Calculated properties

[rev-vdW-DF2] CF2O on W(110) (remark: some starts fell apart, so it may be short-lived): shortest adsorbate-to-substrate O–W bond distance = 2.21 Å, shortest adsorbate-to-substrate C–W bond distance = 2.26 Å, O-C bond length of the adsorbed species = 1.50 Å, C-F bond length of the adsorbed species = 1.38 Å